Simulation summary

1. InGa₃GeO₈ (space group P1, triclinic), neutral Oᵢ defect, 26-atom cell, from the pure elements: DFT (PBE) (remark: doubtful: it includes the strain energy of another functional's geometry) formation energy 1.94 eV
2. NbMo2S6 (space group Cm), sheet, 2 layers: PBE+D3(BJ) energy of cleavage 0.64 J/m^2